Calculated properties

SrCaSe2S2 [Pnc2] by r²SCAN → volume 24.4 Å³ per atom
NiAsO4 [I41md] by WC → largest spin moment on one atom 0.812 μB
MgCd2SSe2 [Cmc21], (010) surface, 10.9 Å film by r²SCAN → surface energy 0.43 J/m²
rock-salt PbTe [Fm-3m], Ni substituting for Pb, 1 in 16 by r²SCAN → net spin moment of the cell 2 μB, largest spin moment on one atom 1.336 μB
Pb2CdS3 [P-3m1], neutral v_Cd defect, periodic cell with 24 atoms by HSE → calculated widest gap near the Fermi level 0.863 eV, calculated gap between filled and empty levels 0.000 eV
TiCu2Al [Fm-3m], (110) slab, film thickness 6.3 Å by HSE (remark: doubtful: it includes the strain energy of another functional's geometry) → surface energy 1.96 J/m²
LaIrCoSi2 [I-4m2], neutral Si_Co defect, 25-atom simulation cell, with respect to the elemental phases by SevenNet-0 (machine-learned potential) → defect formation energy 0.40 eV
ordered SnS0.75Se0.25Te [P3m1] by r2SCAN+D3(BJ) → density of states within about 0.4 eV of the Fermi level 0.247 states/eV per atom
Nb6FeAs2 [P-62m] by HSE → density of states within about 0.2 eV of the Fermi level 0.553 states/eV per atom
Sc2TaC2 [C2/c] by r²SCAN → density of states within about 0.4 eV of the Fermi level 0.378 states/eV per atom, shear modulus (Hill average) 113.7 GPa, Young's modulus (Hill average) 271.9 GPa, Poisson's ratio (Hill average) 0.196, longitudinal speed of sound in a polycrystal 6.683 km/s, transverse speed of sound in a polycrystal 4.111 km/s
Cd2BiSbO6 [R3] by GGA-PBEsol → mean electron mass 0.87 electron masses
Mg3Hf2TiN6, (100) surface slab, slab thickness of about 13 Å, indexed in the ordered cell, Mg atoms nearest the surface replaced with Zn by HSE → electron affinity 2.78 eV